Compound & Symmetry & Case & Functional & Remark & Result \\
\hline
CoLaP & I4_1md & -1.6% biaxial strain in the (001) plane & HSE06 & - & volume 18.3 Å3/atom \\
I4In2KNa & P2/m & - & HSE06 & - & computed electronic band gap 2.95 eV \\
Ca2N2Sr & P-3m1 & - & DD-RSH-CAM & - & computed electronic band gap 2.80 eV \\
Al2NiTi & Cmcm & - & BEEF-vdW & - & formation energy -0.50 eV atom⁻¹ \\
Ga2Ni2Sn & P-3m1 & -4.5% biaxial strain in the (0001) plane & CHGNet 0.3.0 (machine-learned potential) & without LO-TO splitting & highest-frequency Γ mode without LO–TO splitting 221 cm⁻¹ \\
tantalum arsenide (TaAs) & I4_1md & +0.5% uniaxial strain along [001] & HISS & - & E_strain 0.314 meV/atom; stress along the uniaxial loading direction (positive for tension) 1.190 GPa \\
F8MgNbO2V & Cm & +3.6% uniaxial strain along [100] & rVV10 & without LO-TO splitting & highest-frequency Γ mode without LO–TO splitting 1064 cm⁻¹ \\
AgCo4CuTi6 & I4/mmm & - & PBEsol+SOC & - & net magnetization 0.30 μ_B/atom \\